Simulation summary

Compound; Symmetry; Case; Theory; γ_surf [J m-2]
Ba-Au compound BaAu₅; P6/mmm; (101̄0) surface plane, 8.0 Å film; PBEsol; 1.1